First-principles data

We ran binary-encounter-Bethe (BEB) theory on G0W0 levels//ωB97X-D3(BJ) on gaseous MoOCl(NH2) (name: amidochlorooxomolybdenum) (remark: not checked against measurements; a ground state's spin is unsure) and found that its total electron impact ionisation cross-section at 10 eV is 0.161 Å², its total electron impact ionisation cross-section at 12 eV is 0.597 Å², its total electron impact ionisation cross-section at 15 eV is 2.21 Å², its total electron impact ionisation cross-section at 20 eV is 5.12 Å², its total electron impact ionisation cross-section at 30 eV is 8.95 Å² and its total electron impact ionisation cross-section at 50 eV is 12.1 Å².
We ran r2SCAN molecular dynamics on the recoil ejection of Cl from the surface of Cl/NiAl(110) at a coverage of 8.7 atoms/nm² on the initially bare surface (kick along the outward normal to the Cl atom, which has 1 Cl-Ni and 2 Cl-Al bonds to the surface and is outermost, 0.92 nm² cell at 0 K, one trajectory after a recoil of 3.829 eV) (remark: the fragment may still share charge with the slab where its flight was stopped) and found that its Cl height change z(13.2 fs) − z(0) is 0.58 Å, its Cl height change z(24.57 fs) − z(0) is 1.03 Å, its Cl height change z(40.43 fs) − z(0) is 1.56 Å, its Cl height change z(55.98 fs) − z(0) is 2.00 Å, its Cl height change z(78.04 fs) − z(0) is 2.53 Å and its Cl height change z(101.41 fs) − z(0) is 3.02 Å.
When the splitting of the silicon model compound Si(SiH3)(OH)2-SiH3 at the Si-Si bond by HF in water (A-type (associative) path, +1 explicit H2O, 1 M etchant) is calculated with DLPNO-CCSD(T)/CBS//B3LYP-D4 plus ωB97M-V/SMD solvation (remark: this method missed its lab check), the overall free-energy barrier ΔG‡ (25 °C, largest climb from the reactants or any earlier minimum) is 101.5 kJ/mol and the base-10 logarithm of the per-bond Eyring rate in s⁻¹ at 25 °C and an etchant concentration of 1 mol L⁻¹ is -5.0.
We ran DLPNO-CCSD(T)/CBS//B3LYP-D4 plus ωB97M-V/SMD solvation on the S(O)2(OH)(OOH) + SiH4 reaction yielding H2SO4 + SiH3(OH) in water (undissociated solutes at 1 mol L⁻¹ in pure water, no explicit solvent molecules) (remark: checked against only a few measurements) and found that its G(products) − G(reactants) at 25 °C is -444.8 kJ/mol.
We ran r2SCAN meta-GGA on an O atom (bonded to 3 In and 1 Zn; 3.09 Å from the defect) at an O vacancy (charge 0; the missing O was bonded to 1 In and 3 Zn; nearest metals Zn at 1.7 Å, Zn at 1.8 Å, In at 2.2 Å, Zn at 2.7 Å and In at 3.0 Å) in amorphous In-Zn oxide (In:Zn = 1:2) (remark: such values missed their lab check; a learned potential made the glass; it may ionize in a larger cell; includes a lasting rearrangement of the glass) and found that its C_Q (e²qQ/h) of ¹⁷O is -2.79 MHz and its ηQ is 0.67.
We ran r2SCAN+rVV10 on a single Zn atom adsorbed at the B step edge (triangular microfacet) of Ti(0001) (remark: this method missed its lab check on barriers) and found that its step-edge diffusion barrier (hopping along the step's foot) is 0.407 eV.
When the Mn-N pair (Mn_{Ga}–N_{i}) in alpha-GaN (charge +1, spin 2, about Cs symmetry, nucleus: Ga with 4 N at 1.94 to 1.96 Å, 3.17 Å from the atom with the most spin, mean of 2 alike) is calculated with HSE06 hybrid DFT (remark: a state with opposed spins is lower; not HSE06's ground state; the isotropic part lacks core polarization), the smallest-magnitude principal value of the ⁶⁹Ga hyperfine tensor is 12.8 MHz, the ⁶⁹Ga A-tensor eigenvalue of intermediate magnitude is 13.3 MHz and the largest-magnitude principal value of the ⁶⁹Ga hyperfine tensor is 16.5 MHz.
When O_i point defect near the interface of a-HfO2 on a-InGaZn4O7 (0.5 Å into the amorphous InGaZn4O7 from interface 1, bonded to 1 Ga + 1 In + 2 Zn at charge 0, bonded to 1 Ga + 1 In + 2 Zn at charge -2) is calculated with HSE06 hybrid DFT (remark: one site in one model; the glass itself may hold the carrier; includes a wider rearrangement of the stack; the defect moves or rebonds away from this site; this method missed its lab check), the trap energy ET − EV for the 0/-2 transition, with respect to the a-InGaZn4O7 valence band is 1.92 eV, the energy from the 0/-2 transition level up to the amorphous InGaZn4O7 CBM is 0.55 eV, the trap energy ET − EV for the 0/-2 transition, with respect to the a-HfO2 valence band is 1.62 eV and the energy from the 0/-2 transition level up to the amorphous HfO2 CBM is 3.93 eV.
We ran PBEsol ΔSCF on r2SCAN+rVV10 geometries on a Cl atom (in Cl4Ta; bonded to Ta, and to Mo of the surface) of reacted TaCl5 (split into Cl4Ta (on Mo and O) and Cl (on Mo)) on half-monolayer (2×1) phase of O in triply coordinated sites on Mo(110) (adsorbed at a surface density of 0.89 × 10¹⁴ per cm²) (remark: not checked against measurements; other products may be lower) and found that its ΔEB(Cl 2p3/2) + Φ(adsorbate-free surface), relative to the average over 5 Cl bonded to Ta in gaseous TaCl5 is -1.81 eV.
When a free-standing 1.32 nm thick (0001) film of NbSi2 [P6222] (6 atomic layers, 300 K, current along [11-20]) is calculated with PBEsol on rescaled r2SCAN geometries (remark: not checked against measurements), the ballistic electrical conductance per unit transverse length is 7.72 G₀/nm, the ballistic conductance per unit cross-sectional area is 0.456 ×10¹⁵ S/m², the bulk-normalized ballistic conductance per area is 1.27 and the conductivity relative to bulk at the same constant relaxation time is 0.924.
When an O atom (bonded to 4 In; 2.85 Å from the defect) at interstitial H (charge +1; as a hydroxyl; nearest metals In at 2.5 Å, In at 2.6 Å, In at 2.7 Å, In at 2.8 Å and In at 2.9 Å) in In2O3 in the amorphous phase is calculated with HSE06 on r2SCAN geometries (remark: such values missed their lab check; a learned potential made the glass), the C_Q (e²qQ/h) of ¹⁷O is -0.45 MHz.
When a surface N atom (bonded to H and 3 Al; level with the adsorbate-free surface's top heavy atom) beside reacted AsH3 (split into AsH2 (on Al) and H (on N)) on pristine AlN(10-10) (adsorbed at a surface density of 1.08 × 10¹⁴ per cm²) is calculated with r2SCAN on r2SCAN+rVV10 geometries (remark: other products may be lower), the ground-state q_Bader(N) is -2.04 e and the Q_Bader of N (final state, incl. core-hole charge) is -1.62 e.
When interstitial Cl in amorphous In-Ga-Zn oxide (In:Ga:Zn = 10:1:1) (mean over sites) is calculated with HISS (remark: a learned potential made the glass; not checked against measurements; a lower hop is often missed; one hop doesn't show how mobile it is), the minimum hopping barrier Eb of Cl in charge state -1 is 1.94 eV.
We ran RPBE//rev-vdW-DF2 on the reaction IrCp(CO)2* + O* → IrCp(CO)* + CO2* on Ir(111) precovered with 7.4 O per nm² (cell cross-section 1.61 nm^2) (remark: the barrier may be far too high, as the path may not begin at the reactant's lowest pose; it binds differently on the clean surface; the clean surface's cell may differ in width; the clean surface's value is doubtful) and found that its ΔETS relative to the clean surface (gas-phase reference for both) is 2.53 eV.
We ran r2SCAN+rVV10 on Br-covered CoSi2(111), Si-Co-Si trilayer terminated (12.8 Br per nm², starting from the bare surface) (1.10 nm^2 surface supercell) (remark: a rebuilt layer, which a real surface needn't reach) and found that its work function is 5.01 eV and its change in work function from the unmodified surface is -0.32 eV.
We ran GGA-PBEsol on a kink in a ledge lying along [1-10] on the (110) surface plane of Cu [Fm-3m] (averaged over copper atoms having 9 neighbors within a 3.03 Å radius, from high-index (10 11 -2) without reconstruction, 10.1 Å between kinks, terraces of width 9.4 Å) and found that its displacement u⊥ from the bulk lattice site (normal to the vicinal plane, positive outwards) is 0.00 Å, its mean signed deviation of bond lengths from their bulk values is -0.7 % and its εd − EF (occupied states only) is -2.57 eV.
When a vacancy of Al in rhombohedral LaAlO3 [R-3c] (net spin 0 μB at charge -1 and 1 μB at charge -2) is calculated with r2SCAN meta-GGA (remark: one charge is never the lowest (negative U); the spin is unsure; from an extrapolated curve; such values missed their lab check), the reorganization energy in charge state -1, from the optimized geometry of charge state -2 is 0.68 eV and the reorganization energy in charge state -2, from the optimized geometry of charge state -1 is 4.79 eV.
We ran HSE06 hybrid DFT on an interstitial Fe atom (Fe_{i}) in MgSe8Zn7 [F-43m] (ordered alloy) and found that its nearest-neighbor Fe-Se distance (charge state +2) is 2.44 Å and its nearest-neighbor Fe-Se distance (charge state +1) is 2.38 Å.
When an O atom (bonded to 1 In and 2 Zn; to 1 In and 3 Zn without the defect; 3.12 Å from the defect) at an O vacancy holding one H (charge -1; as H on metal; the missing O was bonded to 2 In and 2 Zn; nearest metals In at 1.4 Å, In at 2.3 Å, Zn at 2.4 Å, Zn at 3.1 Å and Zn at 3.1 Å) in a-In–Ga–Zn–O with cation ratio In:Ga:Zn = 2:1:3 is calculated with r2SCAN meta-GGA (remark: such values missed their lab check; a learned potential made the glass; it may ionize in a larger cell; metals trap two of the electrons, and in HSE06 such forms are almost never as stable as charge +1), the C_Q (e²qQ/h) of ¹⁷O is 4.81 MHz and the ηQ is 0.39.
When SiH2(NHtBu)2 adsorbed on bare hexagonal La2O3(0001) (molecular adsorption, coverage 0.83 nm⁻²) is calculated with rev-vdW-DF2//r2SCAN+rVV10 (remark: not checked against measurements), the Ead (negative values indicate attraction to the surface) is -1.39 eV.
When an O atom (of a hydroxyl; neighbours Ga at 1.85 Å (which has 4 O), In at 2.20 Å (6 O); H at 1.003 Å; 1.0 Å from the defect) at interstitial H (charge +1; as a hydroxyl; nearest metals Ga at 2.4 Å, Ga at 2.5 Å, In at 2.6 Å, Ga at 2.9 Å and In at 3.3 Å) in amorphous In-Ga-O with In:Ga = 1:2 (1 eV broadening applied, energy calibrant: measured ZnO peak) is calculated with r2SCAN with half a core hole (remark: such values missed their lab check; a learned potential made the glass; includes a lasting rearrangement of the glass), the oxygen K-edge XAS onset (0.25 Mb cross-section threshold) is 533.50 eV, the centroid energy of the O K-edge absorption spectrum between 528 and 548 eV is 540.32 eV, the energy of the 1st of 4 peaks in the oxygen K-edge X-ray absorption spectrum is 535.0 eV, the position of the 2nd of 4 oxygen K-edge absorption peaks is 538.5 eV, the O K-edge absorption peak energy (3rd of 4 peaks) is 540.6 eV and the O K-edge NEXAFS peak position (4th of 4) is 543.0 eV.
When an H on metal at an O vacancy holding one H (charge -1; with two electrons trapped on metals) in a-In–Ga–Zn–O with cation ratio In:Ga:Zn = 1:1:4 is calculated with r2SCAN meta-GGA (remark: such values missed their lab check, which had only other elements; a learned potential made the glass; most sites may ionize in a larger cell; some sites include a lasting rearrangement of the glass; most sites are probably less stable than at charge +1), the ²H quadrupole coupling constant magnitude C_Q averaged over the 9 sites where the ²H bonds to 2 Zn is 0.063 MHz and the ²H quadrupole coupling constant magnitude C_Q averaged over the 3 sites where the ²H bonds to 3 Zn is 0.046 MHz.
When the reaction Si(CH3)(N(CH3)2)* → SiN(CH3)2* + CH3* on W(110) is calculated with r2SCAN+rVV10//rev-vdW-DF2 (remark: the same calculation in rev-vdW-DF2 missed its lab check), the activation barrier relative to the adsorbed reactant is 1.04 eV.
We ran harmonic transition-state theory on optB88-vdW//rev-vdW-DF2 on the reaction Cu(hfac)(cod)* → Cu(CF3C(O)CC(CF3)O)(cod)* + H* on Al-terminated θ-CuAl2(001) precovered with 3.8 CH3 per nm² (1.83 nm² cell, cod: 1,5-cyclooctadiene, hfac: hexafluoroacetylacetonate) (remark: the same calculation in rev-vdW-DF2 missed its lab check on clean surfaces' barriers; the surface itself rearranges; the search may have missed a lower arrangement of the layer; may be too fast, as any rise to the separated fragments isn't counted) and found that its decadic logarithm of the reactive sticking coefficient at 300 °C in the absence of blocking by the layer is 0.0.
When an intermediate of the gas-phase ligand exchange Ru(MeCp)2 + AlCl3 → Ru(MeCp)Cl + Al(MeCp)Cl2 (S = 0, new bonds formed and old bonds not yet broken) is calculated with ωB97X-D3(BJ), the d(Ru–C) for the bond broken by the reaction is 2.35 Å, the Mayer bond order for the ruthenium–carbon bond that undergoes cleavage in the reaction is 0.81, the d(Al–Cl) for the bond broken by the reaction is 2.19 Å, the Mayer bond order for the aluminum–chlorine bond that undergoes cleavage in the reaction is 0.77, the r_Ru–Cl (bond formed during the reaction) is 2.45 Å and the Mayer bond index of the Ru-Cl bond that the reaction creates is 0.49.
When wurtzite GaN co-doped with Mg (4.17% of cation sites) and Ge (4.17% of cation sites) (stress-free, single Ga44Mg2Ge2N48 special quasirandom structure, lowest-barrier path found without constraints for polarization reversal in 48 formula units) is calculated with DFT-LDA (remark: not checked against measurements), the energy barrier to polarisation reversal, ΔEb is 115.8 meV per formula unit.
We ran HSE06 hybrid DFT on a La substitutional on Hf (La_{Hf}) in o-HfO2 [Pca2_1] (charge +2, spin 3/2, about C1 symmetry, nucleus: O with 3 Hf at 2.14 to 2.27 Å and 1 O at 2.29 Å, with the most spin) (remark: a lower, rearranged state exists; the ground state is unsure; the defect's images may have set the spin's place; the electron may be partly the host's own) and found that its ¹⁷O HFC principal value Aii (lowest in magnitude) is 10.8 MHz, its ¹⁷O principal hyperfine coupling constant (middle by magnitude) is 12.9 MHz, its oxygen-17 hyperfine interaction tensor eigenvalue farthest from zero is -82.0 MHz and its core-polarization contribution to the ¹⁷O isotropic hyperfine coupling constant is 27.5 MHz.
We ran r2SCAN meta-GGA on a Ga atom (neighbours O at 1.84, 1.89, 1.94, 2.00 and 2.05 Å; nearest metal Ga at 3.04 Å; 2.52 Å from the defect) at interstitial H (charge +1; as a hydroxyl; nearest metals Ga at 2.4 Å, Ga at 2.5 Å, Ga at 3.0 Å, Ga at 3.1 Å and Ga at 3.2 Å) in amorphous Ga2O3 (remark: not checked against measurements; a learned potential made the glass; without the cell's charged background, about 0.2 eV higher per unit of positive charge; with the core hole its sign may differ) and found that its ΔEB(Ga 1s, initial state) with respect to the pristine-film Ga average is 0.34 eV and its initial-state contribution to the Ga 1s binding energy shift, referenced to the same atom with no defect present is 0.62 eV.
When a single Ir impurity atom in amorphous BN with sp² bonding (Fermi level at the middle of the band gap) is calculated with r2SCAN meta-GGA (remark: not checked against measurements; the glass is a bond-switching model; no lower charge was tried), the energetically favored charge state is -1 e.
When an O atom (neighbours In at 2.09 Å (which has 5 O), In at 2.15 Å (6 O), In at 2.15 Å (6 O); 3.99 Å from the defect) at interstitial H (charge -1; as H on metal; nearest metals Ga at 1.6 Å, Ga at 2.9 Å, In at 2.9 Å, In at 3.0 Å and Ga at 3.2 Å) in amorphous In-Ga oxide (In:Ga = 3:1) is calculated with HSE06 on r2SCAN geometries (remark: such values missed their lab check; a learned potential made the glass; usually not the lowest form at this charge), the C_Q (e²qQ/h) of ¹⁷O is 1.14 MHz and the ηQ is 0.53.
When near-interface O vacancy in Al2O3/Si(001) (0.5 Å into the amorphous Al2O3 from interface 2, the lower (001) face of Si against Al2O3, at a site bonded to 1 Al + 1 Si, Fermi level at the VBM of Si, against O2 molecules) is calculated with r2SCAN meta-GGA (remark: one site in one model; not checked against measurements), the E_f (q = 0) is 5.01 eV.
When InGaZnO4:Sb (R3m) at a doping concentration of 4.9×10²⁰ cm⁻³ (4% of Zn replaced) (Ga/Zn layer-ordered crystal, periodic neutral dopants on Cs sites, pristine r2SCAN cell, no SOC) is calculated with TASK on r2SCAN geometries (remark: not checked against measurements), the Fermi level position above the conduction band edge of the undoped host in the rigid-band approximation (RBA) at the same electron count is 0.714 eV and the electronic density of states at EF from the undoped band structure, rigidly filled with the same number of conduction electrons is 1.2e+21 per eV per cm³.